Calculations on Sc6AlN7 (scandium aluminum nitride) in No. 71 with optB88-vdW yield a calculated energy gap between occupied and unoccupied states of 0.194 eV.